When gaseous CrO2(NEtMe)2 (name: bis(ethylmethylamido)dioxochromium) is calculated with ωB97X-D3(BJ), the distance from the chromium centre to a ligand oxygen atom is 1.559 Å, the distance from the chromium centre to a ligand nitrogen atom is 1.797 Å, the N–Cr–N valence angle is 110 °, the smallest N–Cr–O bond angle is 107 °, the largest angle subtended at Cr by N and O is 108 ° and the O–Cr–O valence angle is 117 °.
When gaseous CrO2H(NMe2)⁻ (doublet, anion of: (dimethylamido)hydridodioxochromium) is calculated with ωB97X-D3(BJ), the distance from the chromium centre to a ligand oxygen atom is 1.591 Å, the distance from the chromium centre to a ligand hydrogen atom is 1.599 Å, the d(Cr–N) is 1.891 Å, the H-Cr-N bond angle is 99 °, the H-Cr-O bond angle is 106 ° and the smallest N–Cr–O bond angle is 110 °.